Simulation summary

* Ir(211) surface under thermal ALD of Ir with Ir(CH₂CHCH₂)(CO)₃, O₃ and H₂ supplied in turn, doses: 10 Pa for 2 s then 100 Pa for 10 s then 100 Pa for 10 s, with 5 s purges: a mean-field microkinetic model on optB88-vdW//rev-vdW-DF2 (worse than guessing on published processes) (remark: this model missed its lab check; every site acts as a step edge in the model; the precursor already loosens a ligand as it lands; the model has no sink for the precursor's carbon, so any that stays limits growth; unlimited, CVD-like growth from an endless supply of gas, with solid C favoured; the outcome rests on a by-product's vapour pressure, which is very unsure) net Ir atom uptake per ALD cycle at 400 °C 280 atoms/nm²